DFT results

| crystal | space group | functional | remark | formation enthalpy [eV/atom] |
|---|---|---|---|---|
| cubic WTiCu6Se8 | F-43m | BEEF-vdW | doubtful: it includes the strain energy of another functional's geometry | -0.39 |
| trigonal Tl2PdF6 | P-3m1 | DFT-LDA | - | -1.74 |
| monoclinic CuAu5Ag4 | P2/m | BEEF-vdW | doubtful: it includes the strain energy of another functional's geometry | -0.02 |
| Ba3Cu2P4 | C2/m | PET-OMat-S (machine-learned potential) | - | -0.71 |
| SrAg2GeS3Se | P2 | r2SCAN meta-GGA | - | -0.86 |
| rhombohedral AgMo | R-3m | HSE06 hybrid DFT | doubtful: it includes the strain energy of another functional's geometry | 0.65 |
| triclinic AuCsS2O8 | P-1 | DFT (PBEsol) | - | -1.33 |
| tetragonal CoFeCaC2 | I-4m2 | PET-OMat-S (machine-learned potential) | - | -0.14 |
| rhombohedral Ga2BaGeO6 | R-3 | DFT (PBEsol) | - | -2.17 |
| tetragonal PbInCo2Ir2Hf2 | P-4m2 | BLYP | doubtful: it includes the strain energy of another functional's geometry | -0.20 |
| LaCuAuGe2 | I-4m2 | PBEsol+D3(BJ) | - | -0.65 |
| monoclinic Sc3PSe2 | C2/c | DFT (PBEsol) | - | -1.70 |
| orthorhombic MoTa2O8 | Cmm2 | WC | doubtful: it includes the strain energy of another functional's geometry | -2.55 |
| rhombohedral AlInZn3Se6 | R3 | DFT-LDA | doubtful: it includes the strain energy of another functional's geometry | -0.63 |
| orthorhombic CdHgSeTe | Pmn21 | SevenNet-l3i5 (machine-learned potential) | - | -0.37 |
| rhombohedral GaPdCaGe | R3m | PET-MAD-S 1.6 (machine-learned potential) | - | -0.63 |